{"compound": "MgCaBa", "space_group": "I4mm", "system": "Ag on the Mg site (Ag_Mg), 1 out of 9", "method": "PBEsol", "electronic DOS in a window of about ±0.4 eV centered on the Fermi energy [states/eV per atom]": 1.074}
{"compound": "β-AuTi3", "space_group": "Pm-3n", "system": "Co on the Ti site (Co_Ti), 1 out of 24", "method": "r2SCAN+rVV10", "electronic DOS in a window of about ±0.4 eV centered on the Fermi energy [states/eV per atom]": 0.920}
{"compound": "Mo7V", "space_group": "R-3m", "system": "neutral vanadium antisite on the Mo site (site 2 of 3), calculated in a cell of 32 atoms", "method": "r2SCAN+SOC", "electronic DOS in a window of about ±0.4 eV centered on the Fermi energy [states/eV per atom]": 0.515}
{"compound": "TiHfN2", "space_group": "P63/mmc", "system": "neutral N self-interstitial (N_i), calculated in a cell of 32 atoms", "method": "HSE06", "electronic DOS in a window of about ±0.4 eV centered on the Fermi energy [states/eV per atom]": 0.108}
{"compound": "Al2Ti3Hf3", "space_group": "Pmmm", "system": "Ge on the Al site (Ge_Al), 1 out of 8", "method": "MVS", "electronic DOS in a window of about ±0.4 eV centered on the Fermi energy [states/eV per atom]": 1.002}
{"compound": "La6AsP2Se3", "space_group": "C2/m", "system": "neutral As self-interstitial (As_i), calculated in a cell of 36 atoms", "method": "r2SCAN", "electronic DOS in a window of about ±0.4 eV centered on the Fermi energy [states/eV per atom]": 0.357}
{"compound": "Sn2NbHfS8", "space_group": "P3m1", "system": "Te on the S site (Te_S) (site 7 of 8), 1 out of 24", "method": "r2SCAN-L", "remark": "doubtful: the cells may differ in a second way, such as a distortion that only some of them made, so their differences needn't come from the stated change", "electronic DOS in a window of about ±0.4 eV centered on the Fermi energy [states/eV per atom]": 0.213}
{"compound": "Pt2Te2Se5S3", "space_group": "P1", "method": "r2SCAN+D3(BJ)", "electronic DOS in a window of about ±0.4 eV centered on the Fermi energy [states/eV per atom]": 0.210, "modulus of rigidity (Hill average) [GPa]": 16.81, "Hill-averaged Young's modulus [GPa]": 42.62, "highest Γ-point phonon frequency of the simulation cell [1/cm]": 291.5, "Poisson's ratio (Hill)": 0.267, "polycrystalline longitudinal sound velocity [km s⁻¹]": 2.825}
{"compound": "W6Ti", "space_group": "R-3m", "system": "neutral W-site vacancy (V_W) (next to 3 Ti and 11 W), calculated in a cell of 28 atoms", "method": "PBEsol", "electronic DOS in a window of about ±0.4 eV centered on the Fermi energy [states/eV per atom]": 0.625}
{"compound": "ZrSc4O", "space_group": "P-1", "system": "neutral Zr self-interstitial (Zr_i), calculated in a cell of 36 atoms", "method": "r2SCAN", "electronic DOS in a window of about ±0.4 eV centered on the Fermi energy [states/eV per atom]": 0.998}
{"compound": "Pb2IrNaO6", "space_group": "R3", "method": "PBEsol", "electronic DOS in a window of about ±0.4 eV centered on the Fermi energy [states/eV per atom]": 0.388}
{"compound": "Mg5NiRh5P", "space_group": "P1", "system": "far pair", "method": "HSE06", "electronic DOS in a window of about ±0.4 eV centered on the Fermi energy [states/eV per atom]": 0.222}
{"compound": "Ga5Ag2Mg", "space_group": "Pbam", "system": "Zn on the Ga site (Zn_Ga) (site 2 of 3), 1 out of 20", "method": "HSE06", "electronic DOS in a window of about ±0.4 eV centered on the Fermi energy [states/eV per atom]": 0.276}
{"compound": "rhombohedral Ni3C", "method": "AM05", "electronic DOS in a window of about ±0.4 eV centered on the Fermi energy [states/eV per atom]": 0.638}
{"compound": "Ni3In", "space_group": "Pm-3m", "system": "Sn substituting for In, 1 in 8", "method": "PBEsol", "electronic DOS in a window of about ±0.4 eV centered on the Fermi energy [states/eV per atom]": 1.144, "spin polarization near the Fermi level [%]": -23.67, "cell spin magnetic moment [μB]": 4.801, "largest on-site spin moment [μB]": 0.220}
{"compound": "TiRuAl5", "space_group": "P4/mmm", "system": "neutral Ti vacancy, 28-atom cell", "method": "r2SCAN+rVV10", "electronic DOS in a window of about ±0.4 eV centered on the Fermi energy [states/eV per atom]": 0.364}